Computed values

| Formula | Space group | System | Functional | Remark | Result |
|---|---|---|---|---|---|
| InP | F-43m | In primary knock-on atom (PKA), PKA bonded to 4 P, 144-atom supercell, T = 0 K, recoil about 3° off [111] and 3° from the direction to a bonded neighbor, impact parameter 0.1 Å with the P atom 2.5 Å ahead, single trajectory at a PKA energy of 11.9 eV | r2SCAN molecular dynamics | - | PE at 7.73 fs, referenced to the perfect lattice 0.71 eV; PE at 10.33 fs, referenced to the perfect lattice 1.34 eV; PE at 15.84 fs, referenced to the perfect lattice 2.99 eV; PE at 22.27 fs, referenced to the perfect lattice 3.59 eV; PE at 32.81 fs, referenced to the perfect lattice 3.11 eV; PE at 50.43 fs, referenced to the perfect lattice 5.53 eV |
| InGaZnO4 | - | recoiling O atom, layered, Ga/Zn-ordered structure, axes b < a < c, bonded to 1 Ga and 3 In, 182-atom cell at 0 K, kicked about 3° off [-100], 28° from pointing at a bonded neighbour, on a line that passes 1.1 Å from the In atom 2.0 Å ahead, one trajectory after a recoil of 22.6 eV | r2SCAN molecular dynamics | may be off, as a trajectory didn't conserve energy well; may depend on the k-points and the cell's size | PE at 311.6 fs, referenced to the perfect lattice 11.58 eV |